Computed values

Within PBEsol, Lu2Rh3Ge in R-3m is found to have an elastic stiffness c33 of 302.4 GPa, an elastic stiffness c44 of 41.34 GPa, a free-carrier plasma energy averaged over all directions of 4.391 eV, an in-plane Drude plasma frequency of 3.299 eV, a Drude plasma frequency for light polarized along c of 6.008 eV and a bulk resistivity × MFP, directional mean of 12.43 10⁻¹⁶ Ω m². Mg5S2Se2Te in R3m was studied in r²SCAN+D3(BJ), where its cell volume per atom equals 26 A^3/atom. Within PET-OMat-S (machine-learned potential), Na2ZnGeTe4 in I-4 (remark: without LO-TO splitting) is found to have a top zone-centre optical mode of 214 cm-1. Within MACE-MPA-0 (machine-learned potential), ZrRh2 in Fd-3m is found to have a G_Hill of 63.30 GPa, a Hill Young's modulus EH of 169.0 GPa, an elastic stiffness c11 of 235.9 GPa, an elastic stiffness c12 of 138.3 GPa, an elastic stiffness c44 of 75.35 GPa and a Poisson's ratio from the Hill-averaged bulk and shear moduli of 0.335. Within evGW@r²SCAN, NaAgCdGeSe4 in I-4 (+1% uniaxial strain parallel to [100]) is found to have a calculated smallest valence-to-conduction band gap at the same k-point of 2.199 eV. Within AM05, WRh2Ni in I4/mmm is found to have a ΔEf of -0.2 eV/atom. Within PBEsol+SOC, Sr2Cu2SiGe in P-6m2 is found to have a density of states within about 0.2 eV of the Fermi energy of 0.747 states/eV per atom. Al8PAs5Sb2 in R3m was studied in HSE06, where its electron effective mass equals 0.33 m₀. Within HSE06, TaMo8 in I4/mmm (under +2.25% shear between [001] and [100]) is found to have a density of states within about 0.2 eV of the Fermi energy of 0.392 states/eV per atom, a strain energy of 2.345 meV/atom and a shearing stress of 2.307 GPa. Re3Si4 in I4/mmm (at 4 GPa) was studied in r²SCAN, where its density of states within about 0.2 eV of the Fermi energy equals 0.374 states/eV per atom. AgZn2GaSe4 in I-42m was studied in HSE06, where its calculated band gap Eg equals 1.8 eV. hcp In in P63/mmc was studied in PBEsol (remark: without LO-TO splitting), where its top zone-centre optical mode equals 110 cm-1. Within GAM, NbPb2CGe2 in I-4m2 is found to have a cell volume per atom of 25 A^3/atom. Within r²SCAN-L, K2HfTeO6 in Fm-3m (-2.4% uniaxial strain parallel to [001]) is found to have a cell volume per atom of 13 A^3/atom. BeCa2O3 in Imm2 was studied in mBEEF, where its directionally averaged hole effective mass (harmonic mean) equals 4.900 m₀. Ta3W in Cmcm (fixed V3W cell) was studied in r²SCAN, where its intrinsic resistivity at 300 K equals 6 μΩ-cm. GeSi2 in P-3m1 ((0001)-plane biaxial strain: +0.5%) was studied in r²SCAN, where its strain energy equals 0.646 meV/atom and its average in-plane stress (tensile positive) equals 1.081 GPa. Al3As2P in P3m1 was studied in PBEsol, where its transverse wave speed cT in a polycrystalline solid equals 3.564 km s⁻¹ and its Debye temperature from elastic constants equals 421.3 K. SrCu2Sn2 in C2/m was studied in r²SCAN+D3(BJ), where its cell volume per atom equals 22 A^3/atom. GaIn3As4 in Pmn21 was studied in HSE03, where its cell volume per atom equals 27 A^3/atom. Within HSE06, GaGe2Sb in I-42d (remark: doubtful) is found to have a calculated band gap Eg of 0.3 eV. Within r²SCAN, Zn2SSe in P-4m2 (+2.4% biaxial strain in the (001) plane) (remark: doubtful: two programs disagree under PBEsol) is found to have a lowest q = 0 optical phonon frequency ν_opt (minus sign if imaginary) of 66.37 cm-1. Within r²SCAN, Hf2Mo2C3 in I4/mmm is found to have a unit-cell parameter a of 4.529 Å, a unit-cell edge length c of 8.585 Å, a mass density of 11.03 g/cm3 and a mean nearest-neighbour (NN) spacing of 2.150 Å. Within r²SCAN, Zr2AlN3 in Immm is found to have a mass density of 6.333 g/cm3, a mean nearest-neighbour (NN) spacing of 2.135 Å, a unit-cell parameter a of 3.074 Å, a cell parameter along the b axis of 4.505 Å, a unit-cell edge length c of 9.520 Å and a mean bond length between the Al site and its 6 nearest neighbours of 2.129 Å. SrHfO3 in Cmcm (+3% biaxial strain in the (010) plane) was studied in r²SCAN, where its cell volume per atom equals 14 A^3/atom. Ga4AsSb3 in P-4m2 was studied in PBEsol (remark: without LO-TO splitting), where its top zone-centre optical mode equals 237 cm-1. Within r²SCAN, Ta5MoN6 in Imm2 is found to have a ΔEf of -1.2 eV/atom. Within r²SCAN+rVV10, Ba2IrNiO6 in Fm-3m ((001)-plane biaxial strain: +2%) is found to have a largest local magnetic moment (spin contribution) of 1.757 μB, a strain energy of 7.224 meV/atom and an average in-plane stress (tensile positive) of 4.335 GPa. Within GFN1-xTB (tight binding), Al4NP3 in Amm2 (remark: without LO-TO splitting) is found to have a top zone-centre optical mode of 434 cm-1. Li4Te3S in P1 was studied in r²SCAN, where its ΔEf equals -0.9 eV/atom. Sr2CdSn3 in Cm was studied in MACE-MPA-0 (machine-learned potential) (remark: without LO-TO splitting), where its top zone-centre optical mode equals 119 cm-1. Within PBEsol, TiRhCuAl in F-43m is found to have an elastic stiffness c44 of 94.20 GPa, a free-carrier plasma energy averaged over all directions of 3.773 eV, a bulk resistivity × MFP, directional mean of 10.63 10⁻¹⁶ Ω m², a Poisson's ratio from the Hill-averaged bulk and shear moduli of 0.359, a polycrystalline P-wave velocity of 5.865 km s⁻¹ and a transverse wave speed cT in a polycrystalline solid of 2.747 km s⁻¹.